* In$_4$GaAsSb$_4$ (space group Imm2, no. 44), biaxial ε$_∥$ = -1.6%, (001) plane: PBEsol mean in-plane stress, positive in tension -1.088 GPa
* SrPd$_4$O$_8$ (space group R$\bar{3}$m, no. 166), biaxial ε$_∥$ = +3%, (0001) plane: r2SCAN mean in-plane stress, positive in tension 6.187 GPa
* MgZn$_2$ (space group C2/c, no. 15), biaxial ε$_∥$ = +1.5%, (001) plane: PBEsol (remark: doubtful) mean in-plane stress, positive in tension 1.915 GPa
* Ba3SrCu4O8 (space group Cm), +2% biaxial strain in the (010) plane: PBEsol mean in-plane stress, positive in tension 3.338 GPa
* NbCu$_7$ (space group Fm$\bar{3}$m, no. 225), biaxial ε$_∥$ = +0.8%, (001) plane: PBEsol mean in-plane stress, positive in tension 1.068 GPa
* SrRuFeO$_6$ (space group P$\bar{3}$1c, no. 163), biaxial ε$_∥$ = -4.5%, (0001) plane: HSE06 mean in-plane stress, positive in tension -13.22 GPa
* In$_2$AlN$_2$As (space group P3m1, no. 156), biaxial ε$_∥$ = +1%, (0001) plane: PBEsol mean in-plane stress, positive in tension 1.760 GPa
* SrCaPt$_4$Sb$_4$ (space group P4mm, no. 99), +4.5% (001) biaxial strain, out-of-plane dimension fixed: PBEsol mean in-plane stress, positive in tension 7.294 GPa
* HoPo (space group I4/mmm, no. 139), +3% (001) biaxial strain, out-of-plane dimension fixed: PBEsol (remark: doubtful) mean in-plane stress, positive in tension 2.877 GPa
* Mg$_2$In$_4$AlZnSn$_4$ (space group I222, no. 23), -1.5% (010) biaxial strain, out-of-plane dimension fixed: HSE06 mean in-plane stress, positive in tension -1.792 GPa
* CrAu$_3$ (space group Pm$\bar{3}$m, no. 221), biaxial ε$_∥$ = +1%, (001) plane: PBEsol mean in-plane stress, positive in tension 1.005 GPa
* Na$_3$TaF$_8$ (space group C2/c, no. 15), +2% (100) biaxial strain, out-of-plane dimension fixed: r2SCAN mean in-plane stress, positive in tension 1.935 GPa
* AuAsS (space group Pca2$_1$, no. 29), +3% (001) biaxial strain, out-of-plane dimension fixed: rev-vdW-DF2 mean in-plane stress, positive in tension 3.026 GPa
* MnO (space group R-3m), -3.6% biaxial strain in the (0001) plane: PBEsol (remark: doubtful) mean in-plane stress, positive in tension -10.07 GPa
* Mg$_4$SiGeO$_8$ (space group F$\bar{4}$3m, no. 216), +1.5% (001) biaxial strain, out-of-plane dimension fixed: r2SCAN mean in-plane stress, positive in tension 6.096 GPa
* Pd5PbAs (space group P4/mmm), -2.4% biaxial strain in the (001) plane: r2SCAN mean in-plane stress, positive in tension -5.367 GPa
* Rh$_5$Co (space group P$\bar{3}$m1, no. 164), biaxial ε$_∥$ = -0.5%, (0001) plane: PBEsol mean in-plane stress, positive in tension -3.253 GPa
* Sb3S3O2 (space group I4/mmm), -4.5% biaxial strain in the (001) plane: rev-vdW-DF2 mean in-plane stress, positive in tension -10.19 GPa
* FeZn$_6$ (space group Fm$\bar{3}$m, no. 225), +3% (111) biaxial strain, out-of-plane dimension fixed: PBEsol mean in-plane stress, positive in tension 6.432 GPa
* Y$_2$ZrIr$_3$ (space group P4/mmm, no. 123), biaxial ε$_∥$ = +1%, (001) plane: r2SCAN mean in-plane stress, positive in tension 2.390 GPa
* ZrTa$_2$Fe$_3$ (space group P4/mmm, no. 123), biaxial ε$_∥$ = +2.4%, (001) plane: PBEsol mean in-plane stress, positive in tension 7.109 GPa
* Sn$_2$Sb$_2$Te$_3$S$_2$ (space group Cm, no. 8), biaxial ε$_∥$ = -1.5%, (100) plane: LDA mean in-plane stress, positive in tension -1.835 GPa
* InBi (space group P4/nmm, no. 129), biaxial ε$_∥$ = +4.5%, (100) plane: r2SCAN mean in-plane stress, positive in tension 1.660 GPa
* Ru$_2$CoPt$_4$Cu (space group P4/mmm, no. 123), biaxial ε$_∥$ = -1.5%, (001) plane: PBEsol mean in-plane stress, positive in tension -6.334 GPa
* CdSe (space group P4$_2$/mnm, no. 136), biaxial ε$_∥$ = +3%, (100) plane: PBEsol mean in-plane stress, positive in tension 1.631 GPa
* BaCu$_2$O$_2$ (space group I4$_1$/amd, no. 141), +3% (001) biaxial strain, out-of-plane dimension fixed: PBEsol (remark: doubtful) mean in-plane stress, positive in tension 3.953 GPa
* SiGe3N4O2 (space group P1), +3% biaxial strain in the (001) plane: r2SCAN mean in-plane stress, positive in tension 7.111 GPa
* FeIrPt6 (space group I4/mmm), (001)-plane biaxial strain: +2%: PBEsol mean in-plane stress, positive in tension 6.843 GPa
* RbGaHf2O6 (space group P4/mmm), +3% biaxial strain in the (110) plane: PBEsol mean in-plane stress, positive in tension 8.625 GPa
* CoSn4 (space group P4/nbm), +0.5% biaxial strain in the (001) plane: HSE06 mean in-plane stress, positive in tension 1.029 GPa
* In$_3$Al$_2$PSb$_4$ (space group C2, no. 5), +3% (001) biaxial strain, out-of-plane dimension fixed: PBEsol mean in-plane stress, positive in tension 3.194 GPa
* CoPdNi (space group Imm2), -1.6% biaxial strain in the (001) plane: PBEsol mean in-plane stress, positive in tension -6.009 GPa